silver lanthanum double molybdate (#82) ((001) plane strained biaxially by +3%) was studied in DFT (PBEsol), where its static relative permittivity equals 15.9.
HfO8Si2Sn (#65) was studied in DFT (PBEsol), where its static relative permittivity equals 16.6.